Computed values

At the detailed balance with unit sticking on RPBE//rev-vdW-DF2 level, the cyclopentadiene/Ir(211) adsorption system (remark: the same calculation in rev-vdW-DF2 missed its lab check on binding energies) shows a log10(kd/s⁻¹) for desorption at 200 °C of -3.4, a log10(kd/s⁻¹) for desorption at 300 °C of 0.4 and a log10(kd/s⁻¹) for desorption at 400 °C of 3.0. According to detailed balance with unit sticking on r2SCAN+rVV10//rev-vdW-DF2, CH3I* on mixed Ru/Si-terminated RuSi(110) (CsCl structure) (remark: the same calculation in rev-vdW-DF2 missed its lab check on binding energies) has a log10(kd/s⁻¹) for desorption at 200 °C of 5.9, a log10(kd/s⁻¹) for desorption at 300 °C of 7.5 and a log10(kd/s⁻¹) for desorption at 400 °C of 8.5. According to detailed balance with unit sticking on optB88-vdW//rev-vdW-DF2, atomic Br adsorbed on Si-terminated hexagonal MoSi2(10-11) (remark: the same calculation in rev-vdW-DF2 missed its lab check on binding energies; the surface itself rearranges) has a log10(kd/s⁻¹) for desorption at 200 °C of -18.5, a log10(kd/s⁻¹) for desorption at 300 °C of -12.7 and a log10(kd/s⁻¹) for desorption at 400 °C of -8.7. At the detailed balance with unit sticking on optB88-vdW//rev-vdW-DF2 level, the N2H4/Ru(0001) adsorption system (remark: the same calculation in rev-vdW-DF2 missed its lab check on binding energies) shows a log10(kd/s⁻¹) for desorption at 200 °C of 0.0, a log10(kd/s⁻¹) for desorption at 300 °C of 2.9 and a log10(kd/s⁻¹) for desorption at 400 °C of 5.0. At the detailed balance with unit sticking on optB88-vdW//rev-vdW-DF2 level, HN(CH3)2_ads on molybdenum (110) (remark: the same calculation in rev-vdW-DF2 missed its lab check on binding energies) shows a log10(kd/s⁻¹) for desorption at 200 °C of 3.3, a log10(kd/s⁻¹) for desorption at 300 °C of 5.6 and a log10(kd/s⁻¹) for desorption at 400 °C of 7.2. According to detailed balance with unit sticking on RPBE//rev-vdW-DF2, WCl6_ads on tungsten (110) (remark: the same calculation in rev-vdW-DF2 missed its lab check on binding energies; some starts fell apart, so it may be short-lived) has a log10(kd/s⁻¹) for desorption at 200 °C of -1.0, a log10(kd/s⁻¹) for desorption at 300 °C of 1.9 and a log10(kd/s⁻¹) for desorption at 400 °C of 3.8. According to detailed balance with unit sticking on RPBE//rev-vdW-DF2, AlI(ads) on RhAl(110) with Al/Rh termination (remark: the same calculation in rev-vdW-DF2 missed its lab check on binding energies) has a log10(kd/s⁻¹) for desorption at 200 °C of -11.6, a log10(kd/s⁻¹) for desorption at 300 °C of -6.7 and a log10(kd/s⁻¹) for desorption at 400 °C of -3.4. According to detailed balance with unit sticking on optB88-vdW//rev-vdW-DF2, SiF3CH3 adspecies on the Si termination of Mo3Si(110) (remark: the same calculation in rev-vdW-DF2 missed its lab check on binding energies) has a log10(kd/s⁻¹) for desorption at 200 °C of 11.7, a log10(kd/s⁻¹) for desorption at 300 °C of 12.3 and a log10(kd/s⁻¹) for desorption at 400 °C of 12.6. According to detailed balance with unit sticking on r2SCAN+rVV10//rev-vdW-DF2, SiH3Cl adsorbed on Si-terminated C49-TiSi2(021) (axes a < c < b) (remark: the same calculation in rev-vdW-DF2 missed its lab check on binding energies) has a log10(kd/s⁻¹) for desorption at 200 °C of 12.1, a log10(kd/s⁻¹) for desorption at 300 °C of 12.7 and a log10(kd/s⁻¹) for desorption at 400 °C of 13.1. According to detailed balance with unit sticking on r2SCAN+rVV10//rev-vdW-DF2, WO2I adsorbed on the Si-terminated (112) surface of tetragonal WSi2 (remark: the same calculation in rev-vdW-DF2 missed its lab check on binding energies) has a log10(kd/s⁻¹) for desorption at 200 °C of -38.3, a log10(kd/s⁻¹) for desorption at 300 °C of -28.3 and a log10(kd/s⁻¹) for desorption at 400 °C of -21.3. According to detailed balance with unit sticking on optB88-vdW//rev-vdW-DF2, RhF6 adsorbed on Rh(111) (remark: the same calculation in rev-vdW-DF2 missed its lab check on binding energies) has a log10(kd/s⁻¹) for desorption at 200 °C of -29.3, a log10(kd/s⁻¹) for desorption at 300 °C of -21.5 and a log10(kd/s⁻¹) for desorption at 400 °C of -16.0. According to detailed balance with unit sticking on optB88-vdW//rev-vdW-DF2, Al(CH3CH(CH3)O)Cl2 adsorbed on Al-terminated Al3Ti(110) (remark: the same calculation in rev-vdW-DF2 missed its lab check on binding energies) has a log10(kd/s⁻¹) for desorption at 200 °C of -10.0, a log10(kd/s⁻¹) for desorption at 300 °C of -5.1 and a log10(kd/s⁻¹) for desorption at 400 °C of -1.7.